{"formula": "amorphous InGaZnO4 of low density (5.53 g/cm³)", "case": "Zn atom (bonded to 4 O at 1.89 to 2.02 Å), defect-free, quenched sample 7", "xc": "HSE06 on r²SCAN geometries", "remark": "such values missed their lab check; a learned potential made the glass", "⁶⁷Zn NQCC (C_Q) [MHz]": 30.7}